Calculated properties

When a neutral Ge vacancy (site 1 of 7) in Ge7Si2C3 [Cm] (36-atom cell, from the pure elements) is calculated with DFT (LDA) (remark: doubtful: it includes the strain energy of another functional's geometry), the ΔEf is 1.5 eV.

When a neutral vacant Te site (next to 1 Cd and 3 Zn) in Cd1 Te5 Zn4 [#82] (supercell size: 30 atoms, reference: pure elements) is calculated with DFT-HSE06 (remark: doubtful: it includes the strain energy of another functional's geometry), the ΔEf is 3.0 eV.

When a neutral vacant Ir site (site 2 of 3) in As3 Ir4 La2 Sb1 [#115] (supercell size: 30 atoms, reference: pure elements) is calculated with DFT-PBEsol, the ΔEf is 0.5 eV.

When a neutral Sn-on-S antisite (next to 5 Pb) in Pb3 S4 Sn1 [#38] (supercell size: 24 atoms, reference: pure elements) is calculated with DFT (LDA) (remark: doubtful: it includes the strain energy of another functional's geometry), the ΔEf is 3.1 eV.